First-principles data

Q: What does LAK on r2SCAN geometries give for an In atom (bonded to 5 O at 2.09 to 2.31 Å) in In-Zn-O in the amorphous phase (In:Zn at. ratio 2:1) (defect-free, quenched sample 8) (remark: such values missed their lab check, which had only other elements; a learned potential made the glass)?
A: The quadrupole coupling constant C_Q of ¹¹⁵In is 209 MHz.

Q: What does LAK on r2SCAN geometries give for an In atom (bonded to 6 O at 2.08 to 2.30 Å) in In-Ga-O in the amorphous phase (In:Ga at. ratio 1:1) (defect-free, quenched sample 6) (remark: such values missed their lab check, which had only other elements; a learned potential made the glass)?
A: The quadrupole coupling constant C_Q of ¹¹⁵In is 259 MHz.

Q: What does HSE06 on r2SCAN geometries give for an In atom (bonded to 5 O; 3.84 Å from the defect) at an O vacancy holding one H (charge +1; as H on metal; the missing O was bonded to 2 In and 1 Ga; nearest metals Ga at 1.8 Å, In at 2.1 Å, In at 2.6 Å, In at 3.2 Å and In at 3.7 Å) in amorphous In-Ga-Zn-O (In:Ga:Zn = 3:1:1) (remark: such values missed their lab check, which had only other elements; a learned potential made the glass)?
A: The quadrupole coupling constant C_Q of ¹¹⁵In is 263 MHz.

Task: estimate the LAK on r2SCAN geometries result for an In atom (bonded to 5 O and 1 H; to 6 O without the defect; 2.10 Å from the defect) at an O vacancy holding two H (charge +2; as one H on metal and a hydroxyl; the missing O was bonded to 3 In and 1 Ga; nearest metals Ga at 1.8 Å, In at 2.2 Å, In at 2.5 Å, In at 2.8 Å and In at 3.6 Å) in amorphous In-Ga-Zn-O (In:Ga:Zn = 10:1:1) (remark: such values missed their lab check, which had only other elements; a learned potential made the glass; includes a lasting rearrangement of the glass).
Answer: quadrupole coupling constant C_Q of ¹¹⁵In -151 MHz

Q: What does HSE06 on r2SCAN geometries give for an In atom (bonded to 5 O; 3.64 Å from the defect) at interstitial H (charge -1; as H on metal; nearest metals In at 1.8 Å, Ga at 2.5 Å, Zn at 2.7 Å, In at 3.0 Å and Ga at 3.1 Å) in amorphous In-Ga-Zn oxide (In:Ga:Zn = 3:2:1) (remark: such values missed their lab check, which had only other elements; a learned potential made the glass; usually not the lowest form at this charge)?
A: The quadrupole coupling constant C_Q of ¹¹⁵In is 205 MHz.

Q: What does DFT-r2SCAN give for an In atom (bonded to 5 O; 3.91 Å from the defect) at an O vacancy holding one H (charge -1; as H on metal; the missing O was bonded to 3 In and 1 Ga; nearest metals Ga at 1.8 Å, In at 2.2 Å, In at 2.4 Å, In at 2.5 Å and Ga at 3.4 Å) in amorphous In-Ga-Zn oxide (In:Ga:Zn = 2:1:2) (remark: such values missed their lab check, which had only other elements; a learned potential made the glass; it may ionize in a larger cell; metals trap two of the electrons, and in HSE06 such forms are almost never as stable as charge +1; the sign means little, as η is near 1)?
A: The quadrupole coupling constant C_Q of ¹¹⁵In is -167 MHz and the quadrupole asymmetry parameter η is 0.95.

Task: estimate the DFT-r2SCAN result for an In atom (bonded to 5 O; 3.71 Å from the defect) at interstitial H (charge -1; as H on metal; nearest metals In at 1.8 Å, In at 1.9 Å, Zn at 2.9 Å, Zn at 3.0 Å and Zn at 3.2 Å) in In-Zn-O in the amorphous phase (In:Zn at. ratio 1:1) (remark: such values missed their lab check, which had only other elements; a learned potential made the glass; usually not the lowest form at this charge).
Answer: quadrupole coupling constant C_Q of ¹¹⁵In 132 MHz and quadrupole asymmetry parameter η 0.85

Q: What does LAK on r2SCAN geometries give for an In atom (bonded to 6 O at 2.12 to 2.30 Å) in In-Zn-O in the amorphous phase (In:Zn at. ratio 5:1) (defect-free, quenched sample 6) (remark: such values missed their lab check, which had only other elements; a learned potential made the glass)?
A: The quadrupole coupling constant C_Q of ¹¹⁵In is 121 MHz.

Task: estimate the DFT-r2SCAN result for an In atom (with a share of the trapped electrons; neighbours O at 2.21, 2.24, 2.31 and 2.33 Å; nearest metal In at 3.16 Å; 3.2 Å from the defect) at interstitial H (charge -1; as a hydroxyl; nearest metals Zn at 2.2 Å, Zn at 2.4 Å, Zn at 2.5 Å, Zn at 2.5 Å and Zn at 2.6 Å) in In-Zn-O in the amorphous phase (In:Zn at. ratio 1:2) (remark: such values missed their lab check, which had only other elements; a learned potential made the glass; it may ionize in a larger cell; metals trap two of the electrons, and in HSE06 such forms are almost never as stable as charge +1; includes a lasting rearrangement of the glass).
Answer: quadrupole coupling constant C_Q of ¹¹⁵In 147 MHz and quadrupole asymmetry parameter η 0.64

Task: estimate the r2SCAN with semicore states result for an In atom (bonded to 5 O at 2.10 to 2.22 Å) in amorphous-phase In2O3 (defect-free, quenched sample 6) (remark: such values missed their lab check, which had only other elements; a learned potential made the glass).
Answer: quadrupole coupling constant C_Q of ¹¹⁵In 325 MHz